formula; symmetry; system; theory; DOS near EF (about ±0.2 eV) [states/eV per atom]; strain energy Es [meV atom⁻¹]; half-trace of the in-plane stress tensor (compression negative) [GPa]
Ag5Li3; P4/mmm, No. 123; ε_biax = +1% in the (110) plane, all other strains zero; r2SCAN; 0.329; 0.342; 0.747